Simulation summary

[r2SCAN+U] Ag2Mn3(P2O7)2 [P-1]: 4d orbital population per Ag atom (occupied states) = 9.9, barycentre of the filled part of the Ag 4d band referenced to the valence band edge Ev = -1.65 eV, 3d orbital population per Mn atom (occupied states) = 5.2, barycentre of the filled part of the Mn 3d band referenced to the valence band edge Ev = -2.05 eV, 3p orbital population per P atom (occupied states) = 1.1, barycentre of the filled part of the P 3p band referenced to the valence band edge Ev = -6.52 eV
[r2SCAN] ScRh5Al4 [P4/mmm]: 3d orbital population per Sc atom (occupied states) = 1.8, EF-referenced center of mass of the occupied Sc 3d partial DOS = -2.99 eV, 4d orbital population per Rh atom (occupied states) = 8.5, EF-referenced center of mass of the occupied Rh 4d partial DOS = -3.39 eV, 3p orbital population per Al atom (occupied states) = 2.1, EF-referenced center of mass of the occupied Al 3p partial DOS = -4.62 eV
[r2SCAN+rVV10] KGdSiTe4 [P21]: 5s orbital population per Te atom (occupied states) = 1.8, barycentre of the filled part of the Te 5s band referenced to the valence band edge Ev = -10.41 eV, 5p orbital population per Te atom (occupied states) = 4.5, barycentre of the filled part of the Te 5p band referenced to the valence band edge Ev = -1.87 eV
[r2SCAN+rVV10] C6H8Cl2N2Pt [P2/c]: 2p orbital population per N atom (occupied states) = 3.8, barycentre of the filled part of the N 2p band referenced to the valence band edge Ev = -8.18 eV, 1s orbital population per H atom (occupied states) = 0.5, barycentre of the filled part of the H 1s band referenced to the valence band edge Ev = -7.68 eV, 5d orbital population per Pt atom (occupied states) = 8.5, barycentre of the filled part of the Pt 5d band referenced to the valence band edge Ev = -2.78 eV
[r2SCAN+rVV10] C8H5KO4 [Pca21]: 2p orbital population per O atom (occupied states) = 4.7, barycentre of the filled part of the O 2p band referenced to the valence band edge Ev = -3.17 eV
[r2SCAN] LuInO3 [P63cm]: 5p orbital population per In atom (occupied states) = 0.7, barycentre of the filled part of the In 5p band referenced to the valence band edge Ev = -3.19 eV, 2p orbital population per O atom (occupied states) = 4.9, barycentre of the filled part of the O 2p band referenced to the valence band edge Ev = -2.03 eV
[r2SCAN] Ni9CuGa2 [P4/mmm]: 3d orbital population per Ni atom (occupied states) = 8.8, EF-referenced center of mass of the occupied Ni 3d partial DOS = -2.00 eV, 3d orbital population per Cu atom (occupied states) = 9.7, EF-referenced center of mass of the occupied Cu 3d partial DOS = -3.10 eV, 4s orbital population per Ga atom (occupied states) = 1.3, EF-referenced center of mass of the occupied Ga 4s partial DOS = -7.64 eV
[r2SCAN+rVV10] C13H14BrNO [P21]: 2p orbital population per C atom (occupied states) = 2.8, barycentre of the filled part of the C 2p band referenced to the valence band edge Ev = -5.23 eV, 1s orbital population per H atom (occupied states) = 0.7, barycentre of the filled part of the H 1s band referenced to the valence band edge Ev = -5.72 eV, 2p orbital population per O atom (occupied states) = 4.6, barycentre of the filled part of the O 2p band referenced to the valence band edge Ev = -3.68 eV
[r2SCAN] La2CdSi2 [P4/mbm]: 3p orbital population per Si atom (occupied states) = 3.0, EF-referenced center of mass of the occupied Si 3p partial DOS = -2.25 eV
[r2SCAN+U] La2FePdO6 [C2/m]: 5d orbital population per La atom (occupied states) = 1.1, barycentre of the filled part of the La 5d band referenced to the valence band edge Ev = -3.96 eV, 4f orbital population per La atom (occupied states) = 0.2, barycentre of the filled part of the La 4f band referenced to the valence band edge Ev = -3.10 eV, 3d orbital population per Fe atom (occupied states) = 5.7, barycentre of the filled part of the Fe 3d band referenced to the valence band edge Ev = -6.46 eV
[r2SCAN] Sc4Pd2Ag [R-3m]: 3d orbital population per Sc atom (occupied states) = 1.8, EF-referenced center of mass of the occupied Sc 3d partial DOS = -1.83 eV, 4d orbital population per Pd atom (occupied states) = 9.3, EF-referenced center of mass of the occupied Pd 4d partial DOS = -3.78 eV, 4d orbital population per Ag atom (occupied states) = 9.7, EF-referenced center of mass of the occupied Ag 4d partial DOS = -5.62 eV
[r2SCAN] MnCoSi2 [P21]: 3d orbital population per Mn atom (occupied states) = 6.1, EF-referenced center of mass of the occupied Mn 3d partial DOS = -2.27 eV, 3d orbital population per Co atom (occupied states) = 8.0, EF-referenced center of mass of the occupied Co 3d partial DOS = -2.35 eV, 3p orbital population per Si atom (occupied states) = 2.8, EF-referenced center of mass of the occupied Si 3p partial DOS = -5.09 eV
[r2SCAN] YbAu3Al7 [R-3c]: 3p orbital population per Al atom (occupied states) = 2.2, EF-referenced center of mass of the occupied Al 3p partial DOS = -3.74 eV
[r2SCAN+rVV10] C12H14N4O4 [P-1]: 2p orbital population per C atom (occupied states) = 2.8, barycentre of the filled part of the C 2p band referenced to the valence band edge Ev = -4.86 eV, 1s orbital population per H atom (occupied states) = 0.7, barycentre of the filled part of the H 1s band referenced to the valence band edge Ev = -5.15 eV, 2p orbital population per O atom (occupied states) = 4.4, barycentre of the filled part of the O 2p band referenced to the valence band edge Ev = -3.84 eV
[r2SCAN] CaIrSi2 [Cmcm]: 5d orbital population per Ir atom (occupied states) = 8.3, EF-referenced center of mass of the occupied Ir 5d partial DOS = -3.40 eV, 3p orbital population per Si atom (occupied states) = 3.0, EF-referenced center of mass of the occupied Si 3p partial DOS = -3.75 eV
[r2SCAN] Nb2V3W [R-3m]: 4d orbital population per Nb atom (occupied states) = 4.2, EF-referenced center of mass of the occupied Nb 4d partial DOS = -1.57 eV, 3d orbital population per V atom (occupied states) = 3.9, EF-referenced center of mass of the occupied V 3d partial DOS = -1.32 eV, 5d orbital population per W atom (occupied states) = 5.1, EF-referenced center of mass of the occupied W 5d partial DOS = -2.09 eV